Simulation summary

compound	system	functional	remark	d(Cl_ads–Ru_surf), shortest [angstrom]	d(Mo_ads–Ru_surf), shortest [angstrom]	Mo height of the precursor above the pristine layer's top heavy atom [angstrom]	total Bader charge of the adsorbed molecule [e]
pristine Ru(0001)	MoCl5 adsorbed on a full inhibitor layer of trimethoxy(propyl)silane (bound by Si(nPr)(OMe)3 → SiC6H15O3* + ½ H2; 1.9 per nm²), simulation cell cross-section 1.57 nm²	r2SCAN+rVV10	the inhibitors move aside, over an unknown barrier	2.43	2.40	-3.3	-1.46